1. loss of a C atom from CCO* to the Mo(321) surface, leaving CO* + C*: optB88-vdW//rev-vdW-DF2 (remark: the same calculation in rev-vdW-DF2 missed its lab check) forward barrier E_a,fwd, referenced to the adsorbed reactant 0.85 eV
2. the reaction CH2C* → CHC* + H* on Si-terminated Mo3Si(110): RPBE//rev-vdW-DF2 forward barrier E_a,fwd, referenced to the adsorbed reactant 1.20 eV
3. the reaction CH3CH(CH2)NC(CH3)NC(CH2)CH3* → CH3C(CH2)NC(CH3)N* + CH3CHCH2* on Cu(111): r2SCAN+rVV10//rev-vdW-DF2 (remark: the same calculation in rev-vdW-DF2 missed its lab check) forward barrier E_a,fwd, referenced to the adsorbed reactant 1.24 eV
4. reaction Co(EtCp)* → Co(cyclo[C(CHCH3)CHCHCHCH])* + H* on Si-terminated CoSi2(111): rev-vdW-DF2 (remark: this method missed its lab check) forward barrier E_a,fwd, referenced to the adsorbed reactant 1.04 eV
5. CH3NHCH* → CH3NHC* + H* on Rh(111): RPBE//rev-vdW-DF2 forward barrier E_a,fwd, referenced to the adsorbed reactant 0.49 eV
6. ring opening of adsorbed cyclo[CCCHCH(O)CHCH] to CCHCH(O)CHCHC* on Ru(10-15): r2SCAN+rVV10//rev-vdW-DF2 (remark: the same calculation in rev-vdW-DF2 missed its lab check) forward barrier E_a,fwd, referenced to the adsorbed reactant 0.81 eV
7. splitting of chemisorbed C2H2 into adsorbed CHC and a hydrogen adatom on Al-terminated θ-CuAl2(001): r2SCAN+rVV10//rev-vdW-DF2 (remark: the same calculation in rev-vdW-DF2 missed its lab check) forward barrier E_a,fwd, referenced to the adsorbed reactant 1.73 eV, transition-state energy relative to the gas-phase reactant -0.74 eV
8. CCN* → CN* + C* on the Si-terminated (011) surface of MnP-type RhSi (b < a < c): rev-vdW-DF2 (remark: this method missed its lab check) forward barrier E_a,fwd, referenced to the adsorbed reactant 1.91 eV